Computed values

triclinic Li10Ni27O40Sn3 (P1, no. 1), ion: Li, by: vacancy, directions: 3 | a learned potential (on structures that it relaxed and DFT didn't) | ML-potential V_Li diffusion barrier E_mig for transport in all three directions: 2.10 eV